With HSE06 hybrid DFT, we obtain for a substitutional Bi impurity at the Zn site in cubic zinc telluride (lowest-energy configuration for each charge state) (remark: not checked against measurements) a relaxation volume (charge state +1, electron reservoir at the VBM) of 31.8 Å3, a trace of the relaxation volume tensor for q = +1, EF at the CBM of 49.3 Å3, a strain derivative of the defect formation energy, dE_f/dε, for biaxial tension in the (001) plane, q = +1, EF at the VBM of -87 meV/% and a strain derivative of the defect formation energy under uniaxial tension along [110], charge state +1, Fermi level at the VBM of -43 meV/%.

With r2SCAN meta-GGA, we obtain for Hf on Ga's site next to Mg on Ga's site in β-Ga2O3 in C2/m (in its lowest form at each charge) (remark: not checked against measurements) a V_rel (q = 0) of 10.4 Å3, a dE_f/dε for biaxial strain in the (001) plane, tension positive, q = 0 of -162 meV/% and a strain coefficient of the formation energy for uniaxial stress along [100], tension positive, charge state q = 0 of -39 meV/%.

With r2SCAN meta-GGA, we obtain for interstitial C in TaB2 in P6/mmm (another low site, C next to 2 B, 1.03 Å from the nearest ideal B site) (remark: the real crystal is probably full of vacancies, unlike this ideal one; rough, from a coarse k-mesh) an Ω_rel of 13.2 Å3.

Calculations on the complex formed by a substitutional Mg impurity at the Al site and a substitutional Zr impurity at the Al site in wurtzite aluminum nitride in P6_3mc, hexagonal (lowest-energy configuration for each charge state) with HSE06 hybrid DFT (remark: not checked against measurements) yield a relaxation volume (charge state +1, electron reservoir at the VBM) of 13.5 Å3, a trace of the relaxation volume tensor for q = +1, EF at the CBM of 20.5 Å3, a strain derivative of the defect formation energy, dE_f/dε, for biaxial tension in the (001) plane, q = +1, EF at the VBM of -286 meV/%, a lowest slope of formation energy vs. tensile strain among defect orientations, uniaxial stress along [100], charge +1, Fermi level at the valence band maximum of -103 meV/% and a formation energy change per unit tensile strain under [100] uniaxial stress, highest value over orientations, q = +1, EF at the valence band maximum of -101 meV/%.

Calculations on interstitial Be in anatase titanium dioxide in I4_1/amd, tetragonal (in the lowest-lying minimum on its diffusion path) with DFT (PBEsol) (remark: not checked against measurements) yield a relaxation volume (charge state +2, electron reservoir at the VBM) of 5.2 Å3 and a trace of the relaxation volume tensor for q = +2, EF at the CBM of 2.8 Å3.

Calculations on the complex formed by substitutional In and substitutional Sb in diamond-cubic germanium in Fd-3m, cubic (lowest-energy configuration for each charge state) with DD-r2SCAN yield a V_rel (q = 0) of 22.4 Å3, a dE_f/dε for biaxial strain in the (001) plane, tension positive, q = 0 of -135 meV/%, a strain derivative of the defect formation energy for uniaxial stress along [110] (tensile strain positive), charge state 0, minimum over defect orientations of -70 meV/% and a highest slope of formation energy vs. tensile strain among defect orientations, uniaxial stress along [110], charge 0 of -62 meV/%.

Calculations on B diffusing interstitially in iridium oxide (IrO2) in P4_2/mnm, tetragonal (top of the 3D migration barrier, 2-fold O-coordinated B, host Ir off-lattice) with r2SCAN meta-GGA (remark: rough, from a coarse k-mesh) yield an Ω_rel of 9.5 Å3.

With HSE06 hybrid DFT, we obtain for a substitutional Cu impurity at the Ga site in zinc-blende gallium antimonide (lowest-energy configuration for each charge state) (remark: not checked against measurements) a relaxation volume (charge state -1, electron reservoir at the VBM) of -7.9 Å3, a trace of the relaxation volume tensor for q = -1, EF at the CBM of -32.5 Å3, a strain derivative of the defect formation energy, dE_f/dε, for biaxial tension in the (001) plane, q = -1, EF at the VBM of 31 meV/%, a lowest slope of formation energy vs. tensile strain among defect orientations, uniaxial stress along [110], charge -1, Fermi level at the valence band maximum of -7 meV/% and a formation energy change per unit tensile strain under [110] uniaxial stress, highest value over orientations, q = -1, EF at the valence band maximum of 37 meV/%.

Calculations on the complex formed by substitutional Pt and substitutional Sn in diamond cubic silicon in Fd-3m, cubic (lowest-energy configuration for each charge state) with HSE06 hybrid DFT yield a relaxation volume (charge state +1, electron reservoir at the VBM) of 10.3 Å3, a trace of the relaxation volume tensor for q = +1, EF at the CBM of 7.5 Å3, a lowest (most negative or least positive) strain derivative of the formation energy among defect orientations, (001) biaxial tension, charge state +1, Fermi level at the valence band maximum of -122 meV/%, a (dE_f/dε_∥)_max over orientations, (001) biaxial strain, tension positive, q = +1, EF = E_VBM of -58 meV/%, a lowest slope of formation energy vs. tensile strain among defect orientations, uniaxial stress along [110], charge +1, Fermi level at the valence band maximum of -108 meV/% and a formation energy change per unit tensile strain under [110] uniaxial stress, highest value over orientations, q = +1, EF at the valence band maximum of -6 meV/%.

Calculations on N migration by the interstitial mechanism in MoP in P-6m2 (at the highest saddle for diffusion in three dimensions, N next to 1 P and 1 Mo, host P displaced off the lattice sites) with r2SCAN meta-GGA (remark: rough, from a coarse k-mesh) yield an Ω_rel of 10.7 Å3.

Calculations on the complex formed by a substitutional B impurity at the Si site and an O-on-N antisite defect in sinoite (disilicon dinitride oxide) (lowest-energy configuration for each charge state) with HSEsol (remark: not checked against measurements) yield a V_rel (q = 0) of -6.7 Å3, a dE_f/dε for biaxial strain in the (001) plane, tension positive, q = 0 of 78 meV/% and a strain coefficient of the formation energy for uniaxial stress along [100], tension positive, charge state q = 0 of 41 meV/%.

With HSE06 hybrid DFT, we obtain for the complex formed by a substitutional C impurity at the O site and a substitutional Sr impurity at the Hf site in monoclinic hafnia in P2_1/c, monoclinic (lowest-energy configuration for each charge state) (remark: the pair may not be bound; not checked against measurements) a relaxation volume (charge state -3, electron reservoir at the VBM) of 21.5 Å3 and a trace of the relaxation volume tensor for q = -3, EF at the CBM of 21.4 Å3.

With r2SCAN meta-GGA, we obtain for interstitial Mo in 3C-silicon carbide (in the lowest-lying minimum on its diffusion path) (remark: not checked against measurements) a V_rel (q = 0) of 19.1 Å3.

With HSE06 hybrid DFT, we obtain for the complex formed by a substitutional C impurity at the O site and a substitutional Ge impurity at the Si site in α-quartz silica (lowest-energy configuration for each charge state) (remark: not checked against measurements) a relaxation volume (charge state -2, electron reservoir at the VBM) of 8.3 Å3, a trace of the relaxation volume tensor for q = -2, EF at the CBM of -25.3 Å3, a strain derivative of the defect formation energy, dE_f/dε, for biaxial tension in the (001) plane, q = -2, EF at the VBM of -38 meV/%, a lowest slope of formation energy vs. tensile strain among defect orientations, uniaxial stress along [100], charge -2, Fermi level at the valence band maximum of -39 meV/% and a formation energy change per unit tensile strain under [100] uniaxial stress, highest value over orientations, q = -2, EF at the valence band maximum of 9 meV/%.

With HSE06 hybrid DFT, we obtain for interstitial Au in α-quartz germania (in the lowest-lying minimum on its diffusion path) (remark: a rival form or path lies close; not checked against measurements) a relaxation volume (charge state +1, electron reservoir at the VBM) of 19.3 Å3 and a trace of the relaxation volume tensor for q = +1, EF at the CBM of 28.2 Å3.

With HSE06 hybrid DFT, we obtain for the complex formed by a substitutional Be impurity at the Ga site and a substitutional F impurity at the N site in wurtzite gallium nitride (lowest-energy configuration for each charge state) (remark: not checked against measurements) a relaxation volume (charge state -1, electron reservoir at the VBM) of -2.1 Å3, a trace of the relaxation volume tensor for q = -1, EF at the CBM of -8.2 Å3, a strain derivative of the defect formation energy, dE_f/dε, for biaxial tension in the (001) plane, q = -1, EF at the VBM of 52 meV/%, a lowest slope of formation energy vs. tensile strain among defect orientations, uniaxial stress along [100], charge -1, Fermi level at the valence band maximum of -48 meV/% and a formation energy change per unit tensile strain under [100] uniaxial stress, highest value over orientations, q = -1, EF at the valence band maximum of 149 meV/%.

With r2SCAN meta-GGA, we obtain for P diffusing interstitially in molybdenum mononitride (MoN) in Pnma, orthorhombic (at rest P takes a site of N and pushes that atom out, at the highest saddle for diffusion in three dimensions, P next to 1 N, host Mo displaced off the lattice sites) (remark: rough, from a coarse k-mesh) an Ω_rel of 23.1 Å3.

With DD-r2SCAN, we obtain for the complex formed by a substitutional N impurity at the O site and a substitutional Na impurity at the Mg site in periclase (magnesium oxide) (lowest-energy configuration for each charge state) (remark: not checked against measurements) a relaxation volume (charge state -1, electron reservoir at the VBM) of 8.3 Å3 and a trace of the relaxation volume tensor for q = -1, EF at the CBM of -2.0 Å3.

With HSE06 hybrid DFT, we obtain for C on O's site next to La on Zr's site in monoclinic ZrO2 in P21/c (in its lowest form at each charge) (remark: not checked against measurements) a relaxation volume (charge state -1, electron reservoir at the VBM) of 17.2 Å3, a trace of the relaxation volume tensor for q = -1, EF at the CBM of 17.8 Å3, a strain derivative of the defect formation energy, dE_f/dε, for biaxial tension in the (001) plane, q = -1, EF at the VBM of -284 meV/% and a strain derivative of the defect formation energy under uniaxial tension along [100], charge state -1, Fermi level at the VBM of -69 meV/%.

Calculations on the complex formed by a substitutional N impurity at the O site and a substitutional N impurity at the O site in cubic scandia in Ia-3, cubic (lowest-energy configuration for each charge state) with r2SCAN meta-GGA (remark: not checked against measurements) yield a relaxation volume (charge state +2, electron reservoir at the VBM) of 6.6 Å3 and a trace of the relaxation volume tensor for q = +2, EF at the CBM of 9.2 Å3.

Calculations on the complex formed by a substitutional C impurity at the O site and a substitutional Sr impurity at the Hf site in ordered Hf0.5Zr0.5O2 in Pc, monoclinic (ordered alloy, lowest-energy configuration for each charge state) with HSE06 hybrid DFT (remark: not checked against measurements) yield a relaxation volume (charge state -2, electron reservoir at the VBM) of 18.1 Å3, a trace of the relaxation volume tensor for q = -2, EF at the CBM of 14.6 Å3, a strain derivative of the defect formation energy, dE_f/dε, for biaxial tension in the (001) plane, q = -2, EF at the VBM of -212 meV/% and a strain derivative of the defect formation energy under uniaxial tension along [100], charge state -2, Fermi level at the VBM of -69 meV/%.

With r2SCAN meta-GGA, we obtain for La on Zr's site next to a vacancy of O in ZrSiO4 in I41/amd (in its lowest form at each charge) (remark: not checked against measurements) a relaxation volume (charge state -1, electron reservoir at the VBM) of 12.1 Å3, a trace of the relaxation volume tensor for q = -1, EF at the CBM of 7.7 Å3, a strain derivative of the defect formation energy, dE_f/dε, for biaxial tension in the (001) plane, q = -1, EF at the VBM of -203 meV/%, a lowest slope of formation energy vs. tensile strain among defect orientations, uniaxial stress along [100], charge -1, Fermi level at the valence band maximum of -125 meV/% and a formation energy change per unit tensile strain under [100] uniaxial stress, highest value over orientations, q = -1, EF at the valence band maximum of -69 meV/%.

Calculations on As on Ga's site next to Zn on Ga's site in zinc-blende GaAs in F-43m (in its lowest form at each charge) with r2SCAN meta-GGA yield a relaxation volume (charge state -1, electron reservoir at the VBM) of 9.9 Å3, a trace of the relaxation volume tensor for q = -1, EF at the CBM of -7.8 Å3, a lowest (most negative or least positive) strain derivative of the formation energy among defect orientations, (001) biaxial tension, charge state -1, Fermi level at the valence band maximum of -53 meV/%, a (dE_f/dε_∥)_max over orientations, (001) biaxial strain, tension positive, q = -1, EF = E_VBM of -49 meV/%, a lowest slope of formation energy vs. tensile strain among defect orientations, uniaxial stress along [110], charge -1, Fermi level at the valence band maximum of -39 meV/% and a formation energy change per unit tensile strain under [110] uniaxial stress, highest value over orientations, q = -1, EF at the valence band maximum of -9 meV/%.

Calculations on a substitutional Cr impurity at the Zn site in zinc-blende ZnS in F-43m, cubic (lowest-energy configuration for each charge state) with r2SCAN meta-GGA (remark: not checked against measurements) yield a relaxation volume (charge state +1, electron reservoir at the VBM) of 3.7 Å3, a trace of the relaxation volume tensor for q = +1, EF at the CBM of 13.1 Å3, a lowest (most negative or least positive) strain derivative of the formation energy among defect orientations, (001) biaxial tension, charge state +1, Fermi level at the valence band maximum of -43 meV/%, a (dE_f/dε_∥)_max over orientations, (001) biaxial strain, tension positive, q = +1, EF = E_VBM of -1 meV/%, a lowest slope of formation energy vs. tensile strain among defect orientations, uniaxial stress along [110], charge +1, Fermi level at the valence band maximum of -44 meV/% and a formation energy change per unit tensile strain under [110] uniaxial stress, highest value over orientations, q = +1, EF at the valence band maximum of 0 meV/%.